Simulation summary

## Mg2VTaN4 [P2/m]
MS-PBEl results
remark: doubtful: it includes the strain energy of another functional's geometry
formation energy from the elements: -1.00 eV/atom

## Mg4PdAl [I422]
BEEF-vdW results
formation energy from the elements: -0.29 eV/atom

## Ba3SrGa4Si4 [P-6m2]
PET-OMAD-S (machine-learned potential) results
formation energy from the elements: -0.48 eV/atom

## Rh3AgGa2 [P2/m]
DFT (LDA) results
remark: doubtful: it includes the strain energy of another functional's geometry
formation energy from the elements: -0.39 eV/atom

## Cd2Sn2P3Sb [C2]
PET-OMat-S (machine-learned potential) results
formation energy from the elements: -0.07 eV/atom

## La2ZnGa [Pmm2]
DFT-r2SCAN results
formation energy from the elements: -0.49 eV/atom

## Ge2SSeTe2 [P3m1]
BEEF-vdW results
formation energy from the elements: 0.01 eV/atom

## CsRbTe [P42/mmc]
DFT-r2SCAN results
formation energy from the elements: -1.22 eV/atom